Compound; Case; Method; Remark; Result
clean Mo(110) surface; "reaction [C6H5N]H* + MoOF4 → [C6H5N]MoOF3* + HF at a full inhibitor layer of aniline (bound by aniline → C6H6N* + ½ H2; 2.6 per nm²), 10 Pa gas pressure, 1.54 nm² cell"; transition-state theory on optB88-vdW//r2SCAN+rVV10; "not checked against measurements; each molecule is taken to wait as the bound ion; with estimated vibrations"; "log10 of the back-reaction rate constant in s⁻¹ at 400 °C 3.5; Arrhenius activation energy of the gaseous product's desorption step, 400 °C 0.54 eV; base-10 logarithm of the product desorption rate constant in s⁻¹ at 400 °C 11.4; log10 of the reaction probability at 400 °C -7.0"
clean Ru(0001) surface; "reaction RuO4 → RuO3* + O* at a full inhibitor layer of methanethiol (bound by MeSH → CH3S* + ½ H2; 6.3 per nm²), 10 Pa gas pressure, 1.57 nm² cell"; transition-state theory on rev-vdW-DF2//r2SCAN+rVV10; "not checked against measurements; an unconfirmed saddle; other bonds change too; the inhibitors move aside, over an unknown barrier; with estimated vibrations"; "log10 of the back-reaction rate constant in s⁻¹ at 250 °C 7.1; log10 of the reaction probability at 250 °C 0.0"
clean W(110) surface; "reaction HfCp(NMe2)3 → C11H22HfN3* + H* (by C-H scission; HfCp(NMe2)3 = (cyclopentadienyl)tris(dimethylamido)hafnium) at a full inhibitor layer of trimethoxy(phenyl)silane (bound by SiPh(OMe)3 → SiC9H13O3* + ½ H2; 1.3 per nm²), 10 Pa gas pressure, 1.48 nm² cell"; transition-state theory on r2SCAN+rVV10; "not checked against measurements; other bonds change too; with estimated vibrations"; log10 of the back-reaction rate constant in s⁻¹ at 250 °C -1.6
clean (100)-oriented TiN surface; "reaction RuO4 → RuO3* + O* at a full inhibitor layer of ethanol (bound by EtOH → C2H5O* + ½ H2; 6.7 per nm²), 10 Pa gas pressure, 1.78 nm² cell"; transition-state theory on r2SCAN+rVV10; "not checked against measurements; a higher saddle may lie on the way; a surface atom is drawn up, over an unknown barrier; from a constrained structure, not a true saddle; with estimated vibrations"; "log10 of the back-reaction rate constant in s⁻¹ at 250 °C 9.2; log10 of the reaction probability at 250 °C 0.0"
amorphous HfO2 surface bearing 6.7 OH groups per nm²; "reaction [C2H3O2]* + Hf(MeCp)2Me2 → Me* + [C2H3O2]Hf(MeCp)2Me* (Hf(MeCp)2Me2 = dimethylbis(methylcyclopentadienyl)hafnium) at a full inhibitor layer of acetic acid (bound by AcOH + OH* → C2H3O2* + H2O; 6.7 per nm²), 10 Pa gas pressure, 1.19 nm² cell"; transition-state theory on optB88-vdW//r2SCAN+rVV10; "not checked against measurements; from a constrained structure, not a true saddle; one patch of a glass that a learned potential made; other bonds change too; with estimated vibrations"; log10 of the back-reaction rate constant in s⁻¹ at 250 °C 9.2